Simulation summary

We ran r2SCAN+rVV10 on Sr2IrZn (R3m) and found that its reflectance dip wavelength is 530 nm and its reflectivity at the dip is 42 %. We ran r²SCAN on MnPd<sub>2</sub>As (No. 225) and found that its Mn 3d PDOS at E<sub>F</sub> (states/eV/Mn atom) is 0.24, its Pd 4d PDOS at E<sub>F</sub> (states/eV/Pd atom) is 0.26, its As 4s PDOS at E<sub>F</sub> (states/eV/As atom) is 0.066 and its As 4p PDOS at E<sub>F</sub> (states/eV/As atom) is 0.50. When Hf2FePdBi2 (I-42d) is calculated with r2SCAN shifted to the HSE06 gap, the calculated offset of the absorption onset above the band gap is 0.18 eV, the photon energy hν at the 10 per micron onset of direct absorption is 1.77 eV, the 589 nm absorption coefficient due to k-conserving transitions is 37 per μm and the ideal solar cell efficiency η (thickness L = 0.5 μm, direct absorption) is 27.8 %. When sodium uranium molybdenum oxide (Na₂UMoO₆) (P2₁/c, monoclinic) is calculated with r2SCAN+U, the O 2p orbital occupancy per atom is 4.8 and the barycentre of the filled part of the O 2p band referenced to the valence band edge E<sub>v</sub> is -3.87 eV. We ran r²SCAN on Sr<sub>3</sub>ZnPtO<sub>6</sub> (No. 167) and found that its hole effective mass in the ab plane is 3.7 m_e and its c-axis hole mass m<sub>h</sub>,c is 1.2 m_e. When Mg<sub>2</sub>PtSi<sub>2</sub> (No. 127) is calculated with r²SCAN, the DOS(E<sub>F</sub>) is 0.30 per eV per atom. When RbMo3S3 (P63/m) is calculated with r²SCAN, the V<sub>zz</sub> at the Rb nucleus is 2.41 ×10²¹ V/m², the Rb quadrupolar asymmetry parameter η<sub>Q</sub> is 0.00, the size of the Rb NMR quadrupolar coupling C<sub>Q</sub> is 7.79 MHz, the highest-frequency Rb NQR line is 3.90 MHz, the V<sub>zz</sub> at the Mo nucleus is 6.78 ×10²¹ V/m² and the Mo quadrupolar asymmetry parameter η<sub>Q</sub> is 0.77. When 6H-Ba<sub>3</sub>SmRu<sub>2</sub>O<sub>9</sub> is calculated with HSE06 (remark: 4f levels left out), the calculated minimum vertical gap between the valence and conduction bands is 1.60 eV.